| crystal | case | method | remark | apparent activation barrier, referenced to the gas-phase reactant [eV] |
|---|---|---|---|---|
| the reaction N2H4* → NH2NH* + H* on Mo(110) precovered with 7.1 F per nm² | 1.12 nm² cell | optB88-vdW//rev-vdW-DF2 | the same calculation in rev-vdW-DF2 missed its lab check on clean surfaces' barriers; the layer rearranges into a higher form than its reference, and a lower one may exist; any barrier to entering the layer is left out | -0.84 |